DFT results

Compound	Symmetry	Functional	Density of states within about 0.4 eV of the Fermi energy [states/eV per atom]	E_mix (ref. Hf2TiVSi8 and Ta2TiVSi8, both Cm) [meV per atom]
HfTaTiVSi8	Cm	DFT (PBEsol)	0.452	0.127